Calculated properties

CsK2TlF4 (space group Cm) by r2SCAN-L → V/N 22.1 Å³/atom
K2CaZnF6 (space group Fm-3m) by PET-MAD-S 1.6 (machine-learned potential) → V/N 15.0 Å³/atom